{"formula": "ordered ZnTe0.5Se0.5", "sg": "I-42d", "xc": "HSE06 hybrid DFT", "calculated band gap [eV]": 2.22, "experiment": "ZnTe0.5Se0.5 (alloy, F-43m): band gap = 2.3 eV"}
{"formula": "β-CdIn2Se4", "sg": "I-4", "xc": "HSE06 hybrid DFT", "complexity factor of the electrons in HSE06": 0.9, "electron mass in HSE06, in the lightest direction [mₑ]": 0.15, "electron mass in HSE06, in the heaviest direction [mₑ]": 0.19, "least vertical distance from the electrons' band to the next, near its edge, in HSE06 [eV]": 1.78, "assured complexity factor of the electrons in HSE06": 0.9, "assured density-of-states mass of the electrons in HSE06 [mₑ]": 0.15}
{"formula": "Hf3OsCu2", "sg": "P-3m1", "xc": "Meep, on r2SCAN", "wire-grid extinction ratio at 365 nm [dB]": 26.1, "wire-grid transmittance at 365 nm [%]": 65}
{"formula": "hexagonal Li2O2", "sg": "P63/mmc", "xc": "Boltzmann equation in the hybrid HSE06", "share of the lattice thermal conductivity that is tunnelling between modes at 300 K by the Boltzmann equation in HSE06 [%]": 12.68, "ratio of the best direction's lattice thermal conductivity to the worst's at 300 K by the Boltzmann equation in HSE06": 1.19, "lattice thermal conductivity in its worst direction at 300 K by the Boltzmann equation in HSE06 [W/(m K)]": 4.39, "mean width of the phonons, as a share of their frequency, at 300 K by the Boltzmann equation in HSE06 [%]": 5.28, "mean lattice thermal conductivity in HSE06 at 300 K [W/(m K)]": 4.94}
{"formula": "epsilon-W2C", "xc": "r2SCAN meta-GGA", "energy of formation [eV per atom]": 0.01, "experiment": "W2C (P-3m1): formation enthalpy = -0.0912 eV/atom (298 K)"}
{"formula": "Hf2FeAl3", "sg": "R-3m", "xc": "r2SCAN+DMFT at 600 K with a fixed double counting, paramagnetic, from the conductivity under 0.5 eV", "plasma energy of the conductivity under 0.5 eV by DMFT [eV]": 4.08}
{"formula": "YBi3S6", "sg": "P21/m", "xc": "r2SCAN+rVV10", "bulk modulus [GPa]": 48}
{"formula": "Cd2GeS4", "sg": "I-42m", "xc": "HSE06 with spin-orbit coupling", "excess of the least direct gap over the band gap by HSE06 with spin-orbit coupling [eV]": 0.13, "narrowing of HSE06's band gap by spin-orbit coupling [eV]": 0.00}
{"formula": "(107) Co4Pd3 surface", "sg": "I4/mmm", "xc": "r2SCAN meta-GGA", "surface energy [J/m²]": 1.75}
{"formula": "AgGaSnSe4", "sg": "I-4", "xc": "r2SCAN meta-GGA", "net moment [μB per atom]": 0.00}
{"formula": "CePd2Ga3", "sg": "P6/mmm", "xc": "r2SCAN meta-GGA", "remark": "the magnetic order is undecided", "largest atomic moment [μB]": 0.90, "magnetisation [T]": 0.00, "size of the spin polarisation at Fermi level [%]": 0.00, "lead of parallel spins over the best other order [meV per magnetic atom]": -2}
{"formula": "TaMoN", "sg": "P4/nmm", "xc": "r2SCAN, quasi-harmonic to first order", "mean linear thermal expansion at 300 K by r2SCAN [10⁻⁶/K]": 5.2, "mean linear thermal expansion from 300 to 1000 K by r2SCAN [10⁻⁶/K]": 6.06, "mean Grüneisen parameter at 300 K by r2SCAN": 1.80, "thermal pressure coefficient at 300 K by r2SCAN [MPa/K]": 4.96}
{"formula": "BaMg5As4", "sg": "P-3m1", "case": "(10-13) surface", "xc": "r2SCAN+rVV10", "surface energy [J/m²]": 0.77}
{"formula": "Ga4GeAs2Te", "sg": "I-42m", "xc": "r2SCAN+rVV10", "calculated band gap [eV]": 0.61}
{"formula": "Ba2OTe", "sg": "P4/nmm", "xc": "HSEsol", "static permittivity": 15.3}
{"formula": "BaPbTeO6", "sg": "P312", "xc": "HSE06 hybrid DFT", "net moment [μB per atom]": 0.00}